Calculated properties

Ni3TiSn2(PO4)6 [R3] / r2SCAN+U / hole effective density of states (Nv) at room temperature 4.2e+20 per cm³ / separation of the two highest valence bands in the VBM spin channel 0.00 eV / energy distance to the opposite-spin VBM 0.10 eV
rhombohedral CsTlV2Br8 [R-3, no. 148] / r2SCAN+U+rVV10 / hole effective density of states (Nv) at room temperature 3e+20 per cm³ / separation of the two highest valence bands in the VBM spin channel 0.07 eV / energy distance to the opposite-spin VBM 0.90 eV
monoclinic Na2Y2PaS6 [C2/m, no. 12] / r2SCAN+rVV10 / hole effective density of states (Nv) at room temperature 8.9e+20 per cm³ / separation of the two highest valence bands in the VBM spin channel 2.28 eV / energy distance to the opposite-spin VBM 2.28 eV
monoclinic K2UBr2Cl4 [C2/m, no. 12] / r2SCAN+U / hole effective density of states (Nv) at room temperature 5e+20 per cm³ / separation of the two highest valence bands in the VBM spin channel 0.00 eV / energy distance to the opposite-spin VBM 1.12 eV
monoclinic Na2PaNpO6 [P21/c, no. 14] / r2SCAN meta-GGA / hole effective density of states (Nv) at room temperature 2.8e+20 per cm³ / separation of the two highest valence bands in the VBM spin channel 0.00 eV / energy distance to the opposite-spin VBM 1.66 eV
rhombohedral CsPuTe2 [R-3m, no. 166] / r2SCAN+rVV10 / hole effective density of states (Nv) at room temperature 4.9e+18 per cm³ / separation of the two highest valence bands in the VBM spin channel 0.67 eV / energy distance to the opposite-spin VBM 1.08 eV
orthorhombic rubidium tetrachlorocuprate [Cmce, no. 64] / r2SCAN+rVV10 / hole effective density of states (Nv) at room temperature 3.9e+19 per cm³ / separation of the two highest valence bands in the VBM spin channel 0.37 eV / energy distance to the opposite-spin VBM 0.46 eV
orthorhombic Cs2CrI2Cl2 [Cmce, no. 64] / r2SCAN+U+rVV10 / hole effective density of states (Nv) at room temperature 3.2e+20 per cm³ / separation of the two highest valence bands in the VBM spin channel 0.00 eV / energy distance to the opposite-spin VBM 0.92 eV
La2NiGaO6 [P21/c] / r2SCAN+U / hole effective density of states (Nv) at room temperature 1.8e+19 per cm³ / separation of the two highest valence bands in the VBM spin channel 0.79 eV / energy distance to the opposite-spin VBM 0.82 eV
triclinic C28H40Cl4N2Nb [P1, no. 1] / r2SCAN+rVV10 / hole effective density of states (Nv) at room temperature 4.2e+20 per cm³ / separation of the two highest valence bands in the VBM spin channel 0.69 eV / energy distance to the opposite-spin VBM 0.74 eV
TlWH2Cl8 [P-1] / r2SCAN+U+rVV10 / hole effective density of states (Nv) at room temperature 8.9e+19 per cm³ / separation of the two highest valence bands in the VBM spin channel 0.89 eV / energy distance to the opposite-spin VBM 0.97 eV
triclinic Fe2(C2O4)(HPO4)2·2H2O [P-1, no. 2] / r2SCAN+U+rVV10 / hole effective density of states (Nv) at room temperature 2.2e+21 per cm³ / separation of the two highest valence bands in the VBM spin channel 0.07 eV
K2MoF6 [P-3m1] / r2SCAN+U / hole effective density of states (Nv) at room temperature 7e+20 per cm³ / separation of the two highest valence bands in the VBM spin channel 0.00 eV / energy distance to the opposite-spin VBM 2.98 eV
monoclinic CuMg3Cl8 [C2/m, no. 12] / r2SCAN+rVV10 / hole effective density of states (Nv) at room temperature 1.9e+20 per cm³ / separation of the two highest valence bands in the VBM spin channel 0.24 eV
pyrochlore Lu2V2O7 / r2SCAN+U / hole effective density of states (Nv) at room temperature 1.5e+21 per cm³ / separation of the two highest valence bands in the VBM spin channel 0.00 eV / energy distance to the opposite-spin VBM 1.12 eV
triclinic C20H18N4O15P2V4 [P-1, no. 2] / r2SCAN+rVV10 / hole effective density of states (Nv) at room temperature 1.4e+21 per cm³ / separation of the two highest valence bands in the VBM spin channel 1.31 eV